Simulation summary

Compound & Space group & Method & Result \\
\hline
ordered Rb$_{0.75}$K$_{0.25}$BrF & Amm2, orthorhombic & r²SCAN & calculated band gap E$_g$ 2.5 eV \\
Au$_2$CaP$_4$ & I4/mmm, tetragonal & HSE & average volume per atom 21 Å^3/atom \\